First-principles data

Mg30ZnSnO32 in P4/mmm
functional: r2SCAN+U
Γ_4ph/Γ_total of heat-carrying phonons at 300 K (r2SCAN+U, BTE): 4.1 %

ScAsTe in P4/nmm
functional: r2SCAN+rVV10
cell volume per atom: 22 Å3/atom

Ag₂In₂TeSe₃ in C2
functional: HSE06
formation energy per atom: -0.5 eV atom⁻¹

HgZn₂Se₃ in Fdd2
functional: r2SCANh
formation energy per atom: -0.7 eV atom⁻¹

HfTa3Si2 in Fmm2
functional: isotropic Eliashberg theory in r2SCAN
isotropic Eliashberg Tc: 0.6 K

Fe₂GeSi in P4/mmm
functional: r2SCAN
cell volume per atom: 11 Å3/atom

bcc Co
functional: r2SCAN
calculated density: 8.92 g/cm3
formation energy ΔEcp relative to the most competing phases: -6 meV per atom
E_coh: 4.73 eV atom⁻¹
N(EF): 0.93 per eV per atom
measured: Co (P63/mmc): cohesive energy 4.39 eV per atom (0 K); Co (hcp, P63/mmc): density 8.85 g/cm³ (298 K)

YSc₄Zr in Amm2
functional: r2SCAN
incompressibility: 57 GPa